Computed values

Task: estimate the GGA-PBEsol result for LiZn$_{2}$GaSe$_{4}$ (space group No. 121).
Answer: heat of formation -0.77 eV/atom

Task: estimate the GGA-PBEsol result for BaGeP2Se8 (space group C2/m).
Answer: heat of formation -0.35 eV/atom

Q: What does MS1 give for C$_{3}$Si$_{4}$Ge$_{7}$ (space group No. 160) (remark: doubtful: it includes the strain energy of another functional's geometry)?
A: The heat of formation is 0.48 eV/atom.

Task: estimate the r²SCAN result for Sr$_{2}$H$_{2}$O$_{2}$ClBr (space group No. 156).
Answer: heat of formation -2.30 eV/atom

Task: estimate the rSCAN result for aluminum thiophosphate (space group No. 82).
Answer: heat of formation -0.71 eV/atom

Task: estimate the OFR2 result for Zr2CoAs4 (space group P-4m2).
Answer: heat of formation -0.81 eV/atom

Task: estimate the PET-OMat-S+D3(BJ) (machine-learned potential) result for SnSi$_{4}$C$_{5}$ (space group No. 160).
Answer: heat of formation 0.00 eV/atom

Task: estimate the GGA-PBEsol result for Ca$_{2}$EuLa$_{3}$Zn$_{3}$In$_{3}$ (space group No. 44).
Answer: heat of formation -0.39 eV/atom

Task: estimate the GGA-PBEsol result for Sc$_{2}$Ni$_{2}$Pb (space group No. 71).
Answer: heat of formation -0.43 eV/atom

Task: estimate the r2SCAN+rVV10 result for Ag$_{3}$TiF$_{7}$ (space group No. 8).
Answer: heat of formation -2.32 eV/atom

Task: estimate the rSCAN result for PtAuAgZn (space group No. 99).
Answer: heat of formation -0.27 eV/atom

Task: estimate the MACE-MPA-0 (machine-learned potential) result for Cr6AlGa2C3 (space group C2/m).
Answer: heat of formation -0.18 eV/atom

Task: estimate the r²SCAN result for YAlO3 (space group R32).
Answer: heat of formation -3.38 eV/atom
Experimentally, YAlO3 (perovskite, Pnma) has a formation enthalpy of -1813.4 kJ/mol (298 K).

Q: What does HSE give for IrNi$_{2}$GaB (space group No. 123)?
A: The heat of formation is -0.26 eV/atom.

Q: What does PET-OMat-S (machine-learned potential) give for Zn4Cu2Ga (space group I4/mmm)?
A: The heat of formation is 0.03 eV/atom.

Q: What does PET-OMAD-S (machine-learned potential) give for B2NP (space group Pmc21)?
A: The heat of formation is -0.46 eV/atom.

Q: What does optB88-vdW give for IrRuSi$_{2}$ (space group No. 31)?
A: The heat of formation is -0.56 eV/atom.

Q: What does PET-OMAD-S (machine-learned potential) give for Sn$_{6}$CSi$_{3}$ (space group No. 160)?
A: The heat of formation is 0.34 eV/atom.

Q: What does MS2 give for PbGeSi6 (space group Amm2) (remark: doubtful: it includes the strain energy of another functional's geometry)?
A: The heat of formation is 0.21 eV/atom.

Q: What does PET-OMAD-S (machine-learned potential) give for Ti$_{3}$VC$_{2}$As$_{2}$ (space group No. 156)?
A: The heat of formation is -0.92 eV/atom.

Q: What does AM05 give for Pd$_{2}$Cu$_{3}$In (space group No. 189)?
A: The heat of formation is -0.15 eV/atom.

Task: estimate the r2SCAN+SOC result for BaPt$_{2}$Zn$_{2}$ (space group No. 139).
Answer: heat of formation -0.66 eV/atom

Task: estimate the optB86b-vdW result for Ga$_{2}$AlAs$_{3}$ (space group No. 21) (remark: doubtful: it includes the strain energy of another functional's geometry).
Answer: heat of formation -0.37 eV/atom

Task: estimate the BEEF-vdW result for Cr$_{2}$MoSi (space group No. 40).
Answer: heat of formation -0.27 eV/atom